formula, symmetry, system, theory, remark, result
BAs, No. 216, "substitutional As solute on the B site at a coherent (111) twin boundary, rotation twin, charge state 0, relative to the same site in the bulk", HSE06 on r2SCAN geometries (VASP), not checked against measurements, "site energy (1.1 Å from the fault's middle towards the anion face, in hexagonal stacking) 0.076 eV; site energy (1.7 Å from the fault's middle towards the cation face, in cubic stacking) -0.255 eV"
BP, No. 216, "Li interstitial at the (111) coherent twin boundary, rotation twin, charge state +1, relative to its most stable bulk site on the lower-energy side of the polar boundary", r2SCAN (VASP), not checked against measurements; uncertain by about 0.005 eV from the potential step across the fault, "site energy (0.1 Å from the fault's middle towards the anion face, beside 3 B and 3 P) -0.001 eV; site energy (2.3 Å from the fault's middle towards the anion face, beside 4 P) 0.855 eV; site energy (2.3 Å from the fault's middle towards the cation face, beside 4 B) 0.042 eV; site energy (3.0 Å from the fault's middle towards the anion face, beside 4 B) 0.005 eV; site energy (3.0 Å from the fault's middle towards the cation face, beside 4 P and 6 B) 0.889 eV; site energy (4.9 Å from the fault's middle towards the cation face, beside 4 B) 0.046 eV"